[r²SCAN] (100) surface of molybdenum, initially bare, with 7.6 chlorine atoms added per square nanometer, recoil ejection of MoCl from the surface, kick along the outward normal to the group MoCl as a whole with ligands that it shared with its neighbours, which has 9 Mo-Mo, 1 Mo-Cl and 1 Cl-Mo bonds to the surface and whose Mo lies 2.03 Å below the highest atom, 0.79 nm² cell at 0 K: mean length of its Mo–Mo bonds with the surface prior to the kick = 2.96 Å, initial length of the Mo–Cl bond to the surface = 2.67 Å, initial length of the Cl–Mo bond to the surface = 2.46 Å, Mo-Cl interatomic distance within the group, before the kick = 2.46 Å, total Bader charge of the group before recoil = -0.14 e, q(Mo) of the kicked atom (Bader partitioning, before recoil) = 0.39 e